Calculated properties

Calculations on CaPdZnSi2 (I-4m2) with r2SCAN yield a calculated Eg of 0.00 eV. Calculations on InAs2Se6 (C2/c) with r²SCAN+rVV10 yield a number of electrons in occupied 5s states per In atom of 1.0, an occupied In 5s band center relative to the Fermi level of -6.24 eV, a number of electrons in occupied 5p states per In atom of 1.6, a number of electrons in occupied 4s states per As atom of 1.8, an occupied As 4s band center relative to the Fermi level of -10.69 eV and a number of electrons in occupied 4p states per As atom of 2.8. Calculations on Bi3B6O14 (P1) with r2SCAN yield a number of electrons in occupied 6s states per Bi atom of 1.8, a bismuth 6s band centre (filled states only, valence band top at zero) of -8.35 eV, a number of electrons in occupied 6p states per Bi atom of 1.3, a bismuth 6p band centre (filled states only, valence band top at zero) of -4.00 eV, a number of electrons in occupied 2p states per B atom of 1.0 and a boron 2p band centre (filled states only, valence band top at zero) of -5.86 eV. Calculations on ordered Rb0.25K0.5Li0.25Pb (Cmcm) with r2SCAN yield a r²SCAN energy gap without spin-orbit interaction of 0.40 eV. Calculations on C5H4O3N2 (Cmc2_1) with r²SCAN+rVV10 yield an energy above hull (E_hull) of 159 meV per atom, a cohesive energy (E_coh) of 5.21 eV/atom and a density of 1.84 g/cc. With r2SCAN, we obtain for Hf3AuC2 (P6_3/mmc) a DOS at the Fermi level of 0.60 per eV per atom. Calculations on V5Mn4P4 (I4/m) with r2SCAN yield a DOS at the Fermi level of 0.68 per eV per atom. Calculations on Pd7SnTe2 (I4/mmm) with r2SCAN yield a number of electrons in occupied 5s states per Te atom of 1.7, an occupied Te 5s band center relative to the Fermi level of -12.92 eV, a number of electrons in occupied 5p states per Te atom of 4.1 and an occupied Te 5p band center relative to the Fermi level of -4.89 eV. With r²SCAN+rVV10, we obtain for C30H28CuN8O6S2 (P-1) a Pugh's ratio B/G of 2.96, a speed of sound (longitudinal) of 3.35 km/s, a transverse speed of sound of 1.62 km/s, an average sound velocity of 1.82 km/s, a Debye temp. of 251 K and a κph,min of 0.79 W/mK. With r2SCAN, we obtain for CaMg4Rh2 (P4_2/mnm) an avg. Bader vol. (Ca) of 15.1 Å³, an avg. Bader vol. (Mg) of 7.9 Å³ and an avg. Bader vol. (Rh) of 47.0 Å³. With r2SCAN, we obtain for MnFeCoSb (F-43m) a Fe–Sb nearest-neighbor distance of 2.57 Å, a Mn–Co nearest-neighbor distance of 2.57 Å and a Mn–Fe nearest-neighbor distance of 2.57 Å. With r²SCAN+rVV10, we obtain for Pm2GeCl2 (R-3m) an ab-plane effective electron mass of 0.22 m0 and an electron m* (∥ c) of 3.2 m0. Calculations on La3Ag2In (P-3m1) with r2SCAN yield a DOS at the Fermi level of 0.81 per eV per atom. With r2SCAN, we obtain for Hf6CoGe2 (P-62m) a volume-normalised absorption cross-section of a small spherical particle in water over 400–700 nm of 15 μm²/μm³ and a volume-normalised absorption cross-section of a small spherical particle in water over 700–1350 nm of 5.1 μm²/μm³. With r²SCAN+rVV10, we obtain for Rb2CePmS4 (P2/m) an atomic volume of 29.1 A^3/atom. With HSE06, we obtain for ordered Cs1.5Rb0.5NpTe3 (C2/m) a calculated minimum direct band gap of 1.02 eV.